Simulation summary

## HgZn2Si8P2 (P-3m1)
hybrid DFT (HSE06) results
computed band gap: 0.68 eV

## NaLaTi3Bi5 (C2/m)
r2SCAN+rVV10 results
computed band gap: 0.00 eV